At the transition-state theory on HSE06-D3(BJ)//r2SCAN+rVV10 level, the reaction Ru(tmm)(CO)3 → Ru(tmm)(CO)2* + CO (Ru(tmm)(CO)3 = tricarbonyl(trimethylenemethane)ruthenium) at a full inhibitor layer of 2,2,6,6-tetramethyl-3,5-heptanedione (enol) (bound by Hthd + NH2* → C11H19O2* + NH3; 1.7 per nm²) on non-crystalline Si<sub>3</sub>N<sub>4</sub> with 4.3 surface NH<sub>2</sub> and 4.3 surface NH per square nanometer (1.16 nm² cell, gas at 10 Pa) (remark: not checked against measurements; from a constrained structure, not a true saddle; its edge-sharing tetrahedra may be unusually reactive; one patch of a glass that a learned potential made; the slab has a lower form; with estimated vibrations) shows a base-10 logarithm of the unimolecular rate constant from the adsorbed state in s⁻¹ at 250 °C of -37.2.
According to transition-state theory on ωB97M-V//r2SCAN+rVV10, the reaction O-H* + Ru(PhEt)(Et-chd) → O-Ru(Et-chd)(PhEt·H)* (Ru(PhEt)(Et-chd) = (1-ethyl-1,4-cyclohexadiene)(ethylbenzene)ruthenium) on methylated a-SiO<sub>2</sub> representing SiOCH, with surface densities of 2.8 nm⁻² for Si-CH<sub>3</sub> and 1.4 nm⁻² for OH (1.45 nm² cell, gas at 10 Pa) (remark: r2SCAN+rVV10 missed its lab check on sticking probabilities; a lower path may exist; one patch of a glass that a learned potential made; the slab may have a lower form; with estimated vibrations) has a base-10 logarithm of the unimolecular rate constant from the adsorbed state in s⁻¹ at 250 °C of -4.4.
According to transition-state theory on rev-vdW-DF2//r2SCAN+rVV10, the reaction O-[C3H9Si]* + Hf(MeCp)2Me(OMe) → O-Hf(MeCp)2(OMe)* + [C3H9Si]Me (Hf(MeCp)2Me(OMe) = methoxo(methyl)bis(methylcyclopentadienyl)hafnium) at a full inhibitor layer of (dimethylamino)trimethylsilane (bound by SiMe3(NMe2) + H* → SiC3H9* + C2H7N; 2.5 per nm²), less one molecule per cell, on non-crystalline HfO<sub>2</sub> with 6.7 surface OH groups per square nanometer (1.19 nm² cell, gas at 10 Pa) (remark: not checked against measurements; an unconfirmed saddle; one patch of a glass that a learned potential made; with estimated vibrations) has a base-10 logarithm of the unimolecular rate constant from the adsorbed state in s⁻¹ at 250 °C of -19.3.